Computed values

Au3In (space group P4/mmm) was studied in r2SCAN meta-GGA, where its density equals 15.47 g/cm^3, its avg. NN distance r$_{NN}$ equals 2.812 Å, its length of lattice vector a equals 3.665 Å, its c-axis length equals 5.643 Å and its avg. NN distance at the In site (12 neighbors) equals 3.051 Å.
Within r2SCAN meta-GGA, Y$_6$AsPS$_4$ (space group C2/m, monoclinic) is found to have a density of 4.823 g/cm^3, an avg. NN distance r$_{NN}$ of 2.781 Å, a length of lattice vector a of 20.52 Å, a unit-cell parameter b of 3.970 Å, a c-axis length of 6.885 Å and a lattice parameter β (conventional cell) of 109.6 degrees.
Si$_2$Ge$_3$C (space group Imm2, orthorhombic) was studied in r2SCAN meta-GGA, where its density equals 4.430 g/cm^3, its avg. NN distance r$_{NN}$ equals 2.141 Å, its length of lattice vector a equals 3.681 Å, its unit-cell parameter b equals 11.12 Å, its c-axis length equals 5.240 Å and its average distance from Si to the nearest atom equals 2.355 Å.
GeBi$_2$Se$_4$ (space group R3m, rhombohedral) was studied in r2SCAN+rVV10, where its density equals 6.891 g/cm^3, its avg. NN distance r$_{NN}$ equals 2.813 Å, its length of lattice vector a equals 4.057 Å, its c-axis length equals 40.91 Å and its avg. NN distance at the Bi site (6 neighbors) equals 2.951 Å.
In$_2$Mg$_2$O$_5$ (space group R3m, rhombohedral) was studied in HSE06 hybrid DFT, where its density equals 5.132 g/cm^3, its avg. NN distance r$_{NN}$ equals 2.015 Å, its length of lattice vector a equals 3.442 Å, its c-axis length equals 33.90 Å and its avg. NN distance at the Mg site (4 neighbors) equals 2.029 Å.
Within HSE06+D3, Ba4Cl3FAt4 (space group I-42m) is found to have a density of 5.923 g/cm^3, an avg. NN distance r$_{NN}$ of 3.196 Å, a length of lattice vector a of 7.022 Å, a c-axis length of 17.22 Å and an avg. NN distance at the Ba site (4 neighbors) of 3.030 Å.
Within r2SCAN meta-GGA, trigonal BaSnWO6 (space group P312) is found to have a density of 6.275 g/cm^3, an avg. NN distance r$_{NN}$ of 2.032 Å, a length of lattice vector a of 5.382 Å, a c-axis length of 5.653 Å and an avg. NN distance at the Ba site (6 neighbors) of 2.728 Å.
Ga$_3$Ni$_4$Ge (space group P4/mmm, tetragonal) was studied in DFT (PBEsol), where its density equals 8.926 g/cm^3, its avg. NN distance r$_{NN}$ equals 2.492 Å, its length of lattice vector a equals 2.889 Å, its c-axis length equals 11.52 Å and its mean radius of the first coordination shell around the nickel site equals 2.605 Å.
yttrium oxide (space group Pbcn, orthorhombic) was studied in r2SCAN meta-GGA, where its density equals 5.320 g/cm^3, its avg. NN distance r$_{NN}$ equals 2.235 Å, its length of lattice vector a equals 8.323 Å, its unit-cell parameter b equals 5.763 Å, its c-axis length equals 5.878 Å and its avg. NN distance at the Y site (6 neighbors) equals 2.296 Å. In experiments on Y2O3 (bcc, Ia-3), the density is 5.03 g/cm³.
Within r2SCAN meta-GGA, CoTi$_4$P (space group I422, tetragonal) is found to have a density of 5.362 g/cm^3, an avg. NN distance r$_{NN}$ of 2.525 Å, a length of lattice vector a of 5.913 Å, a c-axis length of 4.984 Å and an avg. NN distance at the Ti site (15 neighbors) of 2.919 Å.
Within r2SCAN meta-GGA, Co$_2$Cu$_2$Ti (space group I4/mmm, tetragonal) is found to have a density of 7.936 g/cm^3, an avg. NN distance r$_{NN}$ of 2.488 Å, a length of lattice vector a of 3.048 Å, a c-axis length of 13.19 Å and an avg. NN distance at the Co site (14 neighbors) of 2.663 Å.
Within r2SCAN meta-GGA, In2BiP (space group P-4m2) is found to have a density of 6.163 g/cm^3, an avg. NN distance r$_{NN}$ of 2.685 Å, a mean bond length at the P site for 4-fold coordination of 2.627 Å and a mean bond length at the Bi site for 4-fold coordination of 2.861 Å.
Within HSE06 hybrid DFT, lead thiosilicate (space group P2$_1$/m, monoclinic) is found to have a density of 5.347 g/cm^3, an avg. NN distance r$_{NN}$ of 2.320 Å, a length of lattice vector a of 6.695 Å, a unit-cell parameter b of 6.560 Å, a c-axis length of 8.490 Å and a lattice parameter β (conventional cell) of 108.1 degrees. As measured, Pb2SiS4 (monoclinic, P21/c) has a density of 5.44 g/cm³ (directly measured density).
ordered Rb$_{0.5}$Na$_{0.5}$HI$_2$ (space group I222, orthorhombic) was studied in r2SCAN meta-GGA, where its density equals 3.543 g/cm^3, its avg. NN distance r$_{NN}$ equals 2.301 Å, its length of lattice vector a equals 7.318 Å, its unit-cell parameter b equals 8.604 Å, its c-axis length equals 9.201 Å and its avg. NN distance at the Na site (4 neighbors) equals 3.147 Å.
Within HSE06 hybrid DFT, BaSrN6Cl2 (space group Pm) is found to have a density of 3.410 g/cm^3, an avg. NN distance r$_{NN}$ of 1.879 Å, a length of lattice vector a of 5.509 Å, a unit-cell parameter b of 4.402 Å, a c-axis length of 7.775 Å and a lattice parameter β (conventional cell) of 101.2 degrees.
Within r2SCAN meta-GGA, CuLiS (space group P$\bar{6}$m2, hexagonal) is found to have a density of 3.666 g/cm^3, an avg. NN distance r$_{NN}$ of 2.426 Å, a length of lattice vector a of 3.816 Å, a c-axis length of 3.684 Å and an avg. NN distance at the Li site (12 neighbors) of 2.872 Å.